{"compound": "InGaZnO4 in the amorphous phase", "system": "O atom (bonded to 2 In and 1 Ga; 2.71 Å from the defect) at an O vacancy (charge +2; the missing O was bonded to 2 In and 1 Zn; nearest metals In at 2.2 Å, Ga at 2.4 Å, Zn at 2.7 Å, Ga at 3.0 Å and In at 3.0 Å)", "method": "HSE06 on r2SCAN geometries", "remark": "such values missed their lab check; a learned potential made the glass", "C_Q(¹⁷O) [MHz]": 4.69}